DFT results

Task: estimate the HSEsol result for a neutral Ir monovacancy (site 1 of 3) in orthorhombic La2Ir5B4 (lanthanum iridium boride) in Fmmm (calculated in a cell of 33 atoms).
Answer: average DOS within approximately ±0.4 eV of the Fermi level 0.195 states/eV per atom